According to rVV10, a Br_Te center (site 3 of 5) in ordered Sb₂Se₀.₅Te₂.₅ in #8 (substituted fraction x = 1/15) has a length of lattice vector a of 7.663 Å, a lattice parameter b of 4.349 Å, a unit cell dimension c of 19.99 Å, an average of the 6 shortest interatomic distances from the doping site of 3.304 Å and a lattice volume change on a per-atom basis of -0.127 %.

At the DFT-PBEsol level, IrRh₄In₅(101) in #123 (film thickness 12.2 Å) shows an electronic density of states near the Fermi level (within about 0.2 eV) of 0.501 states/eV per atom.

At the DFT-PBEsol level, a Se_O center (site 3 of 3) in WPO₅ in #15 (substituted fraction x = 1/20) shows an electronic density of states near the Fermi level (within about 0.4 eV) of 0.414 states/eV per atom.

According to MACE-MPA-0 (machine-learned potential), a Cuᵢ⁰ center in SrPbSe₂ in #166 (28-atom supercell, referenced to the pure elements) has a formation energy E_f of 1.4 eV.